1. D03 AlCu3, +2% biaxial strain in the (111) plane: EAM (force field) (remark: without LO-TO splitting) highest zone-center phonon frequency 272 cm-1
2. Li6SbAs (space group P4/mmm), 1 + 1 superlattice: HSE06 computed band gap 1.39 eV
3. In5P4As (space group R3m): r2SCAN mean electron effective mass 0.06 m_e
4. InAl2GaAs2PSb (space group Pm): HSE06 volume 25.1 Å³/atom